DFT results

Compound	Space group	Theory	Volume [Å³/atom]
Al1 Y1	No. 63	DFT-LDA	23.1
Ge1 Nb1 Ti1	No. 139	HSE06 hybrid DFT	16.8